DFT results

Formula & Symmetry & System & Theory & Remark & Result & expt. \\
\hline
BaSrTi2O6 (BST50) & R3m & - & MACE-MPA-0 (machine-learned potential) & - & Γ-point frequency of the computational cell's topmost phonon branch 789.6 1/cm & - \\
AlRu2Ta & P4/mmm & substitutional Zn on the Al site, site fraction 1/8 & PET-OMat-S (machine-learned potential) & - & substitution energy E_sub 1.03 eV & - \\
GaLiS4V & Imma & - & GGA-PBEsol & - & atomic volume 18.0 A^3/atom & - \\
ordered Hf0.5Ti0.5O2(100) & C2/m & t_film = 10.1 Å & GGA-PBEsol & - & average distance from each atom to its closest neighbor 1.939 Å; z_max − z_min of the slab's atomic positions 8.443 Å; shortest nearest-neighbor distance 1.882 Å & - \\
TiSi (titanium monosilicide) & Cmmm & - & LDA & - & density of states N(E) averaged over approximately EF ± 0.2 eV 0.569 states/eV per atom & - \\
RbMgH3 & Pm-3m & Ba substituting for Rb, 1 in 8 & GGA-PBEsol & - & cell parameter a 4.096 Å; average distance from the impurity site to the 12 nearest atoms 2.789 Å; atomic volume change ΔΩ/Ω0 2.189 % & - \\
HfO3Sn & R-3 & sheet, 2-layer & r²SCAN+rVV10 & - & directionally averaged hole effective mass (harmonic mean) 0.746 m0 & - \\
SnSi2 & Imma & (110) surface, 7.7 Å film, hydrogen-capped & GGA-PBE & - & electron affinity χ 3.42 eV & - \\
rock-salt lithium chloride & Fm-3m & - & GGA-PBEsol & - & calculated maximum gap around the Fermi energy 6.332 eV; calculated highest occupied to lowest unoccupied eigenvalue gap 6.332 eV & band gap 9.4 eV (NaCl structure) \\
B2NP(11-20) & P3m1 & t_film = 8.6 Å & SCAN & - & ionization potential 4.84 eV & - \\
ordered CdTe0.375Se0.625 & Cm & - & PW91 & doubtful: it includes the strain energy of another functional's geometry & energy relative to the composition-weighted average of CdTe and CdSe in their P63mc forms 9.743 meV atom⁻¹ & - \\
PtGa & P213 & neutral Pt-on-Ga antisite, 32-atom cell & r²SCAN & doubtful & density of states N(E) averaged over approximately EF ± 0.4 eV 0.343 states/eV per atom & - \\